First-principles data

Compound; Case; Theory; Strain energy E_s [meV atom⁻¹]; Uniaxial stress σ (positive in tension) [GPa]
β-WSi2; uniaxially strained by +1% along [1-100], zero transverse strain; MACE-MPA-0 (machine-learned potential); 2.314; 5.469